DFT results

1. amorphous InGaZnO4 with 6.9 OH/nm², reaction O-H* + O-Zr(C5H5)(NMe2)2* → (O)2Zr(C5H5)(NMe2)* + HNMe2 (later ligand exchange; following O-H* + ZrCp(NMe2)3 → O-Zr(C5H5)(NMe2)2* + HNMe2; the grafted Zr is bonded to two O of the surface), 1.16 nm² cell: r²SCAN+rVV10 (remark: may be largely strain; one patch of a glass that a learned potential made) formed Zr-O bond length in the final state (FS) 2.12 Å